1. Zr6AuAg (space group I4/mmm), neutral Zr vacancy (next to 12 Zr), 32-atom cell, from the pure elements: PET-OMAD-S (machine-learned potential) formation energy 2.66 eV
2. ordered Hf₀.₅Zr₀.₅S₂, neutral Zr vacancy defect in a sheet, 24-site supercell, all Δμ = 0 relative to the elemental phases: PET-OMat-S (machine-learned potential) formation energy 7.00 eV